Calculated properties

When nickeline (NiAs) [P6$_3$/mmc, No. 194] (+2.25% biaxial strain in the (0001) plane) is calculated with DFT (LDA) (remark: without LO-TO splitting), the maximum zone-center phonon frequency (no LO-TO splitting) is 318 cm-1.